Relaxed structures from a DFT study of the gas-phase protolysis MoOCl4 + CH3C(O)OH → MoO(CH3C(O)O)Cl3 + HCl

They can include metastable forms and fragments. Learned potentials proposed many of the starting structures.

A free molecule (2 C, 3 Cl, 3 H, 1 Mo and 3 O atoms, singlet), relaxed in ωB97X-D3(BJ):
12
pbc="F F F"
Mo -0.931 -1.316 0.903
C 1.084 1.467 -1.285
H 0.359 1.817 -2.035
H 1.522 2.32 -0.752
H 1.866 0.902 -1.814
C 0.389 0.561 -0.324
O -0.179 -0.526 -0.798
O 0.297 0.747 0.897
Cl -1.293 -1.311 3.113
Cl -2.653 0.143 0.567
Cl 1.178 -2.135 1.201
O -1.639 -2.668 0.326

The reactants' complex (2 C, 4 Cl, 4 H, 1 Mo and 3 O atoms, singlet), relaxed in ωB97X-D3(BJ):
14
pbc="F F F"
Mo -0.943 -1.418 1.44
Cl -2.6 -0.25 0.365
Cl -0.847 0.151 3.063
Cl 1.122 -2.206 1.94
Cl -0.742 -2.614 -0.597
O -1.856 -2.532 2.201
C 1.211 1.948 -1.049
H 1.848 1.881 -1.941
H 1.793 2.232 -0.165
H 0.442 2.713 -1.237
C 0.513 0.645 -0.803
O 0.366 0.181 0.324
O 0.055 0.065 -1.893
H -0.361 -0.795 -1.65
